[DFT-PBEsol] intermetallic Ti2CoCu (P4mm), neutral vacant cobalt site (site 1 of 3), 48-atom host supercell, chemical potentials taken from the elemental phases: defect formation energy = 1.0 eV
[PBEsol+DMFT] calcium lanthanum iron oxide CaLaFe2O6 (R32), neutral lanthanum-on-calcium antisite defect, 40-atom supercell: largest lasting moment of a d shell in the paramagnet = 4.251 μB, largest instantaneous moment of a d shell = 4.341 μB
[r²SCAN+rVV10] intermetallic ScRu2RhGa4 (R-3m): density of states within about 0.4 eV of the Fermi level = 0.327 states/eV per atom
[DFT (LDA)] calcium stannate (CaSnO3) (P21/c), nitrogen at the oxygen position (next to 1 Sn), substitution level 1/24: net spin moment of the cell = 1 μB, largest spin moment on one atom = 0.890 μB
[DFT (LDA)] rocksaline MoMgN2, gold at the molybdenum position, substitution level 1/8 (remark: doubtful: it includes the strain energy of another functional's geometry): substitution energy = 9.3 eV
[DFT-PBEsol] barium gold bismuth selenide BaAuBiSe3 (P21/m), (010) surface, 6.4 Å thick layer: mean distance to the nearest neighbour = 2.709 Å, distance between the film's outermost nuclei = 4.945 Å, shortest distance between two atoms = 2.485 Å
[hybrid DFT (HSE06)] BaHAt (P4/nmm), (100) surface, 14.2 Å thick layer: distance between the film's outermost nuclei = 12.37 Å, shortest distance between two atoms = 2.567 Å
[DFT-PBEsol] IrCs2ClBr5 (I4mm), (100) surface, 7.4 Å thick layer: surface energy = 0.1 J/m²